DFT results

ordered Hf0.5Zr0.5O2 [Pc], O self-interstitial adjacent to an O self-interstitial, polar orthorhombic phase, Hf and Zr in alternate (001) planes, charge -1, spin 1/2, about C1 symmetry, nucleus: Zr with 9 O at 2.04 to 2.82 Å, 2.1 Å from the atom with the most spin by r2SCAN on HSE06 geometries (remark: this charge is never the stable one; the isotropic part is numerically unsure by about 3 MHz; the isotropic part lacks core polarization; in a test radical the isotropic part was over 25% off the all-electron value) → a_iso(⁹¹Zr) 14.1 MHz
monoclinic zirconium oxide, F interstitial adjacent to the H interstitial, charge +1, spin 1/2, about C1 symmetry, nucleus: Zr with 7 O at 2.05 to 2.28 Å, 4.29 Å from the atom with the most spin by hybrid DFT (HSE06) (remark: the isotropic part is numerically unsure by about 3 MHz; the isotropic part lacks core polarization) → a_iso(⁹¹Zr) -9.37 MHz
zirconium orthosilicate [I4_1/amd], Zr vacancy, charge -3, spin 1/2, about Cs symmetry, nucleus: Zr with 8 O at 2.10 to 2.31 Å, 4.22 Å from the atom with the most spin by r2SCAN on HSE06 geometries (remark: this charge is never the stable one; the state is in doubt; the isotropic part is numerically unsure by about 3 MHz; the isotropic part lacks core polarization; in a test radical the isotropic part was over 25% off the all-electron value) → a_iso(⁹¹Zr) 0.81 MHz